First-principles data

With r2SCAN, we obtain for Ga on Zn's site next to Zn on Ga's site in InGaZnO4 (P2/m) (Ga and Zn ordered in rows, charge 0) (remark: such values missed their lab check) an initial-state O 1s binding-energy shift from the perfect crystal (one atom 3.4 Å from the defect's centre, the lower in value of 2 sorts there) of -0.23 eV, an initial-state O 1s binding-energy shift from the perfect crystal (one atom 3.4 Å from the defect's centre, the higher in value of 2 sorts there) of 0.21 eV, an initial-state O 1s binding-energy shift from the perfect crystal (one atom 3.5 Å from the defect's centre) of 0.17 eV and an initial-state O 1s binding-energy shift from the perfect crystal (one atom 4.3 Å from the defect's centre) of -0.18 eV.

With ωB97M-V//ωB97X-D3(BJ), we obtain for electron-impact cracking of NHBr gas to NBr⁺ + H + 2e⁻ (remark: not checked against measurements) a thermochemical threshold energy at 0 K of 13.91 eV.

Calculations on a 5-atom Sb cluster on monolayer WS2 (unreacted with the surface) with r²SCAN+rVV10 (remark: this method missed its lab check) yield an energy of the heaped or upright form less the flat-lying form of -0.96 eV.

Calculations on the reaction SiBr3CH3* → SiBr3* + CH3* on Si-terminated tetragonal MoSi2(112) with rev-vdW-DF2 (remark: not checked against measurements) yield a reaction energy (each species adsorbed separately) of -1.17 eV.

With rev-vdW-DF2, we obtain for the reaction Ta(CH3O)(NH3)* → Ta(CH3O)* + NH3* on N-terminated ε-TaN(10-11) (remark: this method missed its lab check) an activation barrier from the adsorbed reactant of 0.63 eV.

With HSE06, we obtain for C on O's site next to interstitial H in β-Ga2O3 (C2/m) (charge 0, spin 1/2, on the O site with 3 Ga at a mean 1.91 Å, about Cs symmetry, nucleus: O with 3 Ga at 1.84 to 1.94 Å, 3.0 Å from the atom with the most spin, mean of 2 alike) (remark: this charge is never the stable one) an isotropic ¹⁷O hyperfine coupling a of -7.05 MHz, an axial ¹⁷O hyperfine coupling b (A∥ = a + 2b) of -2.70 MHz, a quadrupole coupling eQVzz/h of ¹⁷O of 6.73 MHz, a field-gradient asymmetry η of 0.06, a net spin on the atom (in its Voronoi cell) of 0.014 electrons and a net s spin on the atom (in its PAW sphere) of 0.001 electrons.

Calculations on a substitutional Mo impurity in diamond cubic Si (Fd-3m, No. 227) (charge -1, spin 1/2, about D2d symmetry, nucleus: Si with 4 Si at 2.35 to 2.36 Å, 5.94 Å from the atom with the most spin, mean of 4 alike) with PBEsol on HSE06 geometries yield a net spin on the atom (in its Voronoi cell) of 0.005 electrons.

With PBEsol ΔSCF on r²SCAN+rVV10 geometries, we obtain for a surface Ru atom (bonded to 6 Al and 4 Ru, and to 2 C of the adsorbate; 0.2 Å above the adsorbate-free surface's top heavy atom) beside intact adsorbed thiophene on bare RuAl(110) (coverage 1.00 per nm²) (remark: its lab check passed, but had no case like this; at best metastable, as a reacted form is lower) a core-level Ru 3d5/2 binding-energy shift (relative to the substrate's own line) of 0.28 eV.